| Formula | Symmetry | System | Method | Remark | Highest zone-center phonon frequency [cm-1] |
|---|---|---|---|---|---|
| V₄Mo | R3̄m | at 4 GPa | DFT-PBEsol | without LO-TO splitting | 276 |
| Lu4O | Pm-3m | - | hybrid DFT (HSE06) | without LO-TO splitting | 219 |
| BaIr₂Ni | R3m | - | PET-OMat-S (machine-learned potential) | without LO-TO splitting | 196 |
| InGaSe₂I₂ | Cm | -1.5% biaxial strain in the (010) plane | rVV10 | without LO-TO splitting | 237 |
| InHCl | I4/mmm | at 6 GPa | hybrid DFT (HSE06) | doubtful: two programs disagree under PBEsol; without LO-TO splitting | 4303 |
| LaAgMgCd4 | P4/mmm | - | WC | without LO-TO splitting | 205 |
| TiCoRuCu | F4̄3m | - | MACE-MPA-0 (machine-learned potential) | without LO-TO splitting | 207 |
| HfTaCu | P4/mmm | - | hybrid DFT (HSE06) | without LO-TO splitting | 182 |